First-principles data

r2SCAN+rVV10 run on RbSnGeSiP3 (space group Cmc2_1) finished: density = 3.62 g/cm3, energy above the lowest-energy combination of other phases = -8 meV per atom, energy of cohesion = 3.74 eV/atom
DFT-r2SCAN run on Ca2AgAsSe (space group P-6m2) finished: density = 4.61 g/cm3, energy above the lowest-energy combination of other phases = 92 meV per atom, energy of cohesion = 3.87 eV/atom
r2SCAN+rVV10 run on tin(IV) sulfide (space group R-3m) finished: density = 4.34 g/cm3, energy of cohesion = 3.73 eV/atom; vs measured: SnS2 (P-3m1): cohesive energy 3.49 eV per atom (heats of formation); SnS2 (α): density 4.5 g/cm³
DFT-r2SCAN run on lithium calcium aluminum nitride LiCaAlN2 (space group P2_1/c) finished: density = 2.98 g/cm3, energy above the lowest-energy combination of other phases = 23 meV per atom, energy of cohesion = 4.57 eV/atom
DFT-r2SCAN run on CaSi2B2O8 (space group Pnma) finished: density = 2.99 g/cm3, energy above the lowest-energy combination of other phases = -13 meV per atom, energy of cohesion = 6.57 eV/atom; vs measured: density 3 g/cm³ (danburite, 298 K)
DFT-r2SCAN run on Mg3Zn2O5 (space group I4/mmm) finished: density = 4.97 g/cm3, energy above the lowest-energy combination of other phases = 38 meV per atom, energy of cohesion = 4.63 eV/atom
DFT-r2SCAN run on copper nickel telluride CuNiTe (space group P4/nmm) finished: density = 8.67 g/cm3, energy above the lowest-energy combination of other phases = 79 meV per atom, energy of cohesion = 3.66 eV/atom, total DOS at the Fermi energy = 0.47 per eV per atom
r2SCAN+rVV10 run on OsSiTe (space group P21/c) finished: density = 9.89 g/cm3, energy of cohesion = 5.36 eV/atom, total DOS at the Fermi energy = 0.593 per eV per atom
r2SCAN+rVV10 run on lead zinc oxide PbZn2O4 (space group P4_122) finished: density = 7.86 g/cm3, energy above the lowest-energy combination of other phases = 8 meV per atom, energy of cohesion = 3.94 eV/atom
r2SCAN+rVV10 run on NaSr2Ni2Zn (space group P-3m1) finished: density = 3.64 g/cm3, energy of cohesion = 2.85 eV/atom, total DOS at the Fermi energy = 0.717 per eV per atom
DFT-r2SCAN run on TiTaVCo3Ge2Bi (space group Cm) finished: density = 9.60 g/cm3, energy above the lowest-energy combination of other phases = 93 meV per atom, energy of cohesion = 4.92 eV/atom
DFT-r2SCAN run on intermetallic ZnAl12 (space group R-3) finished: density = 3.14 g/cm3, energy above the lowest-energy combination of other phases = 11 meV per atom, energy of cohesion = 3.42 eV/atom, total DOS at the Fermi energy = 0.34 per eV per atom
DFT-r2SCAN run on cobalt chromium oxide Co2Cr3O12 (space group Pbcn) finished: density = 4.17 g/cm3, energy above the lowest-energy combination of other phases = 9 meV per atom, energy of cohesion = 4.75 eV/atom
DFT-r2SCAN run on KNaY2Zr2O8 (space group P-421m) finished: density = 4.41 g/cm3, energy above the lowest-energy combination of other phases = 59 meV per atom, energy of cohesion = 6.49 eV/atom
DFT-r2SCAN run on yttrium silver aluminum oxide Y23AgAl8O48 (space group Pm) finished: density = 4.99 g/cm3, energy above the lowest-energy combination of other phases = 43 meV per atom, energy of cohesion = 6.88 eV/atom
r2SCAN+rVV10 run on magnesium zinc beryllium telluride Mg2ZnBeTe4 (space group Pc) finished: density = 4.52 g/cm3, energy above the lowest-energy combination of other phases = 27 meV per atom, energy of cohesion = 3.12 eV/atom
DFT-r2SCAN run on Mg2Pd5Hg5Te2 (space group Cmcm) finished: density = 10.88 g/cm3, energy of cohesion = 2.61 eV/atom, total DOS at the Fermi energy = 0.24 per eV per atom
r2SCAN+rVV10 run on Zn4Sb5I (space group I-4) finished: density = 5.52 g/cm3, energy above the lowest-energy combination of other phases = 33 meV per atom, energy of cohesion = 2.33 eV/atom
DFT-r2SCAN run on orthorhombic bismuth metasilicate (space group Cmc2_1) finished: density = 7.82 g/cm3, energy above the lowest-energy combination of other phases = 11 meV per atom, energy of cohesion = 4.91 eV/atom
DFT-r2SCAN run on magnesium zinc oxide MgZn3O4 (space group P-43m) finished: density = 5.01 g/cm3, energy above the lowest-energy combination of other phases = 37 meV per atom, energy of cohesion = 4.12 eV/atom
r2SCAN+U run on Be2NiMnAl2O8 (space group P2_1/c) finished: density = 4.38 g/cm3
DFT-r2SCAN run on intermetallic Ni3Cd2Sn (space group P6/mmm) finished: density = 8.55 g/cm3, energy above the lowest-energy combination of other phases = 12 meV per atom, energy of cohesion = 3.32 eV/atom, total DOS at the Fermi energy = 0.37 per eV per atom
r2SCAN+rVV10 run on GeNb3S6 (space group P6_322) finished: density = 4.63 g/cm3, energy above the lowest-energy combination of other phases = -10 meV per atom, energy of cohesion = 5.42 eV/atom, total DOS at the Fermi energy = 0.29 per eV per atom; vs measured: GeNb3S6 (2H-NbS2 superstructure, hexagonal): density 4.64 g/cm³ (calculated from lattice parameters, X-ray)
r2SCAN+U run on strontium manganese iron oxide Sr6Mn2Fe2O13 (space group Pc) finished: density = 5.21 g/cm3, energy above the lowest-energy combination of other phases = 20 meV per atom, total DOS at the Fermi energy = 0.04 per eV per atom